First-principles data

r²SCAN+rVV10 gives hexafluoroacetylacetone (enol) adsorbed on Si(111), with one CH3 on each top Si atom (molecular adsorption, coverage 0.87 nm⁻²) a shortest nonbonded distance from adsorbate F to surface H of 2.63 Å.